Calculated properties

Hf2Ti3N4 (space group P-3m1), Mn substituting for Ti (Mn(Ti)) (3-fold site), 1 in 12
functional: DFT-PBEsol
near-Fermi-level density of states (DOS, window half-width ≈ 0.4 eV): 0.448 states/eV per atom
spin polarisation near the Fermi level: -2.75 %
highest spin moment of any atom: 2.314 Bohr magnetons

Ag2MnCr2S6 (space group C2/m), (010) slab, 10.2 Å film
functional: HISS
net magnetic moment μ: 0.82 μ_B/atom

Li2IrCl6 (space group R-3), sheet, 1 layer
functional: DFT-r2SCAN
electron work function: 7.15 eV

YCu2Ga2 (space group P4/nmm)
functional: DFT-HSE06
near-Fermi-level density of states (DOS, window half-width ≈ 0.2 eV): 0.392 states/eV per atom

RbGeO6I (space group P312), (11-20) slab, 10.1 Å film
functional: DFT (LDA)
theoretical band-gap energy: 1.25 eV

Sc2Ru3Ni (space group R-3m)
functional: MACE-MPA-0 (machine-learned potential)
average volume per atom: 15.9 Å³ per atom

Y2Ni4ZnAs3 (space group C222)
functional: DFT-PBEsol
near-Fermi-level density of states (DOS, window half-width ≈ 0.4 eV): 0.560 states/eV per atom

LaPt4Ge12 (space group Im-3), neutral interstitial Pt (Pt(i)), 34-atom cell, from the pure elements
functional: DFT-r2SCAN
ΔEf: 0.07 eV